Computed values

- TiMoN2 (titanium molybdenum nitride) [P-6]: LDA (remark: doubtful: it includes the strain energy of another functional's geometry) formation energy -1.42 eV per atom
- ordered Hg0.25Zn0.75S0.25Te0.75 [Amm2]: r²SCAN (remark: without LO-TO splitting) highest zone-center phonon frequency 274 cm⁻¹
- La-Y-Ga compound LaY2Ga [P4/mmm]: rev-vdW-DF2 formation energy -0.32 eV per atom
- SrAuSi [Pmma]: GGA-PBEsol shear modulus (Hill average) 27.82 GPa, Young's modulus (Hill average) 72.96 GPa, Drude plasma energy (mean over directions) 4.348 eV, resistivity times mean free path, ρλ (mean over directions) 18.67 10⁻¹⁶ Ω m², Poisson's ratio (Hill average) 0.311, longitudinal speed of sound in a polycrystal 3.742 km/s
- Mo3S3Se2Te [Cm], +1.5% biaxial strain in the (001) plane: r²SCAN+D3(BJ) longest distance from S to its first shell of neighbours 2.428 Å, strain normal to the (001) plane -0.949 %
- Zn4S2SeTe [I-42m]: PET-MAD-S 1.6 (machine-learned potential) bulk modulus 62 GPa
- Co-In-Al compound Co3InAl2 [P4/mmm]: HSE volume 12.3 Å³ per atom
- V-Ni compound V4Ni [C2/m], on the lattice of V4Rh: MACE-MPA-0 (machine-learned potential) (remark: without LO-TO splitting) highest zone-center phonon frequency 232 cm⁻¹
- ordered Mg0.4Cd0.4Hg0.2Te [R3m]: PET-OMat-S (machine-learned potential) elastic constant C44 10.83 GPa, Poisson's ratio (Hill average) 0.340, longitudinal speed of sound in a polycrystal 3.149 km/s, transverse speed of sound in a polycrystal 1.551 km/s, elastic Debye temperature 157.4 K
- Li2TlSbBr6 [R-3]: GGA-PBEsol (remark: doubtful) mean electron effective mass 0.58 electron masses
- TiZnB (titanium zinc boride) [P-3m1]: r²SCAN resistivity times mean free path, ρλ (along c) 38.49 10⁻¹⁶ Ω m²
- VFeSb [F-43m], at 2.5 GPa: WC computed smallest direct gap 0.979 eV
- GdCuMnGe2 (gadolinium copper manganese germanide) [I-4m2]: GGA-PBEsol computed band gap 0.00 eV
- Ni2PtPd [P4/mmm]: GGA-PBEsol lowest optical phonon at the zone centre (negative if imaginary) 131.5 cm⁻¹
- Hf-Ag-Ga compound HfAgGa2 [P4/mmm], on the lattice of NbAgGa2: GGA-PBEsol resistivity times mean free path, ρλ (along c) 9.334 10⁻¹⁶ Ω m²
- Ba-Zn-Al compound BaZn3Al4 [P4/mmm]: HSE volume 20.6 Å³ per atom
- NaYSeTe [R3m]: vdW-DF-C09 hole mass (harmonic mean over directions) 0.374 m_e, shear modulus (Hill average) 26.65 GPa, Young's modulus (Hill average) 65.81 GPa, elastic constant C11 86.62 GPa, elastic constant C12 23.10 GPa
- LaAu4Zn [F-43m], on the lattice of LaPt4Zn: HISS density of states within about 0.2 eV of the Fermi level 0.408 states/eV per atom
- Sr2HfPtO6 (strontium hafnium platinum oxide) [C2/m]: SevenNet-l3i5 (machine-learned potential) formation energy -2.46 eV per atom
- Cd6S5Te [P3m1]: r²SCAN formation energy -0.76 eV per atom
- Zr-Pt-Ni-Ga compound Zr3Pt2NiGa3 [P-62m]: PET-OMat-S (machine-learned potential) shear modulus (Hill average) 67.10 GPa, Young's modulus (Hill average) 174.5 GPa, elastic constant C11 233.7 GPa, elastic constant C12 91.28 GPa, elastic constant C13 120.3 GPa, elastic constant C33 181.5 GPa
- TiAg3Te4 (titanium silver telluride) [P-43m]: MACE-MPA-0 (machine-learned potential) longitudinal speed of sound in a polycrystal 1.857 km/s, transverse speed of sound in a polycrystal 1.066 km/s, elastic Debye temperature 107.8 K
- ZrVS3Se [P3m1], on the lattice of ZrSnS3Se: rVV10 net magnetic moment 0.17 μB per atom
- Na2Pb2S3 (sodium lead sulfide) [C2/m]: LC-ωPBE (remark: without LO-TO splitting) highest zone-center phonon frequency 283 cm⁻¹
- Zr-Pt-Pd-Mg compound ZrPtPdMg [F-43m]: rSCAN volume 17.3 Å³ per atom
- ZrTiMoCu [F-43m]: r²SCAN+D3(BJ)-ATM formation energy -0.06 eV per atom
- Ba-Cu-Al compound BaCu2Al [R-3m], +1.5% uniaxial strain along [0001]: r²SCAN lattice constant a 4.294 Å, lattice constant c 17.46 Å, density 5.207 g/cm³, mean distance to the nearest neighbour 2.677 Å, shortest distance from Al to its first shell of neighbours 2.498 Å, longest distance from Al to its first shell of neighbours 2.498 Å
- NaLiTa2S4 [P-3m1]: LDA+SOC formation energy -1.43 eV per atom
- Nb-Ti-Ru compound NbTi2Ru3 [P4/mmm]: HSE (remark: without LO-TO splitting) highest zone-center phonon frequency 348 cm⁻¹
- ordered BeSiP1.5Sb0.5 [C2]: optPBE-vdW volume 18.8 Å³ per atom
- stannite-type Cu2HgSiTe4: HSE computed smallest direct gap 0.874 eV
- ordered Mg0.125Zn0.875S0.125Se0.875 [P3m1]: r²SCAN formation energy -0.93 eV per atom